Computed values

bare (001) surface of C54-TiSi$_2$, surface Ti atom (bonded to 8 Si, and to Cl of the adsorbate; 0.1 Å above the adsorbate-free surface's top heavy atom; one of 2 alike) beside reacted Cl2 (split into 2 × Cl (on Ti)), adsorbed at an areal density of 0.64/nm² | r2SCAN+rVV10 (remark: the thin slab distorts; the surface is metastable, as it has a lower form; other products may be lower) | min. Ti-Si bond distance 2.64 Å | Ti-Si bond length (max) 2.89 Å | surface–adsorbate Ti–Cl bond length 2.26 Å